Compound	Case	Functional	Remark	Result
clean Si(100)-p(2×2) buckled-dimer surface after addition of 1.7 HCl per nm²	recoil ejection of Cl from the surface, chlorine at the very top of the slab, attached through 1 Cl–Si bond, recoiling perpendicularly outward, 0 K, 1.18 nm² cell	RPBE on r2SCAN geometries	the same calculation in r2SCAN missed its lab check on differences between elements' cohesive energies	unrelaxed removal energy of neutral Cl (all atoms fixed) 3.88 eV
gas-phase CuCl + AlI3 ligand-exchange product complex before dissociation into CuI and AlClI2	singlet state	PBE0-D3(BJ)//ωB97X-D3(BJ)	not checked against measurements	H − H(separated reactants) at 298 K -229.1 kJ/mol
a-InGaZnO4 cooled at a rate of 270 × 10¹² K/s	Ga atom (bonded to 4 O at 1.80 to 1.91 Å), quenched structure 4, no defects	r2SCAN with semicore states	such values missed their lab check; a learned potential made the glass	⁷¹Ga quadrupole coupling C_Q (eQV_zz/h) 23.5 MHz
zincblende InP	Ga(P), total magnetic moment 2 μB for q = +2 and 3 μB for q = +1	DD-r2SCAN	one charge is never the lowest (negative U); the same atoms are lower as another defect; the spin is unsure; from an extrapolated curve; such barriers missed their lab check, and real ones can be far lower	classical electron capture barrier at charge +2 from the configuration coordinate diagram 0.21 eV